DFT results

1. β-Lu2Si2O7: r²SCAN bulk modulus 158 GPa